compound & symmetry & system & theory & electron-phonon coupling parameter λ$_{el}$-ph \\
\hline
Sc4ZnAl3 & R-3m & - & linear response in r²SCAN & 0.18 \\
CaBe2Ge2-type SmNi2As2 & - & - & linear response in PBEsol & 0.38 \\
D022 NbAl$_{3}$ & - & - & linear response in PBEsol & 0.08 \\
Na$_{2}$Sr$_{3}$Pd & Cmmm & - & linear response in r²SCAN & 0.16 \\
Zr$_{3}$GeN & Cmcm & - & linear response in r²SCAN & 0.367 \\
1T-TiSe$_{2}$ & - & - & linear response in PBEsol & 0.51 \\
Sr$_{3}$In$_{2}$Ge & Cmcm & - & linear response in r²SCAN & 0.29 \\
Pr$_{2}$Er$_{3}$Se$_{6}$ & C2/m & - & linear response in r²SCAN & 0.41 \\
Ba$_{2}$Pt & R$\bar{3}$m & - & linear response in r²SCAN & 0.129 \\
Zr$_{8}$C$_{3}$N$_{4}$ & R$\bar{3}$m & - & linear response in r²SCAN & 0.296 \\
Sc3Ni2In3 & P-62m & - & linear response in r²SCAN & 0.41 \\
HfZr$_{5}$N$_{3}$ & Cmmm & - & linear response in r²SCAN & 0.42 \\
NiPt$_{3}$Si$_{4}$ & P2$_{1}$/m & - & linear response in r²SCAN & 0.36 \\
Ti$_{2}$Rh$_{3}$ & I4/mmm & - & linear response in r²SCAN & 0.58 \\
Li3Sc5Se8 & R-3m & - & linear response in r²SCAN & 0.23 \\
CaPdIn & P$\bar{6}$2m & spin-orbit: if heavy & linear response in r²SCAN & 0.503 \\
V$_{2}$RuN & P6$_{3}$/mmc & - & linear response in PBEsol & 0.45 \\
Cs$_{2}$K & I4/mmm & - & linear response in r²SCAN & 0.15 \\
Pd$_{3}$B & Pnma & - & linear response in r²SCAN & 0.28 \\
ZrNb$_{3}$C$_{4}$ & R$\bar{3}$m & - & linear response in r²SCAN & 0.90 \\
Sc$_{4}$Se$_{3}$S & Cmmm & - & linear response in r²SCAN & 0.56 \\
Rh2Zn3 & P4/m & - & linear response in r²SCAN & 0.122 \\
inverse perovskite La$_{3}$InN & - & - & linear response in r²SCAN & 0.32 \\
Ca3Ga4 & Immm & - & linear response in r²SCAN & 0.43 \\